r2SCAN with HSE06 band edges predicts that F on the O site in orthorhombic BaSiO₃ (site 4a at 0.24 0.61 0.83, in the growth that favours it most) has a charge-state +1 formation energy (EF at the VB maximum) of -3.00 eV, a charge-state 0 formation energy (EF at the VB maximum) of 2.48 eV and a charge-state -1 formation energy (EF at the VB maximum) of 6.24 eV.
r2SCAN with HSE06 band edges gives N on O's site in scheelite-type BaMoO4 [I41/a] (in the growth that favours it most) a formation energy ΔEf with the Fermi level at the center of the bandgap of 2.51 eV.
r2SCAN meta-GGA predicts that the Cu₂MoO₄(111) surface [Fddd] (half a plane of Cu termination above CuO₃) has a surface energy γ of 0.25 J/m2.
HSE06 hybrid DFT gives antisite Se on the Ga sublattice in chalcopyrite AgGaSe₂ [I4̄2d] a (0/+1) charge transition level above the VBM of 0.54 eV, a (0/+1) charge transition level below the CBM of 0.90 eV, a (-1/0) charge transition level above the VBM of 0.76 eV and a (-1/0) charge transition level below the CBM of 0.68 eV.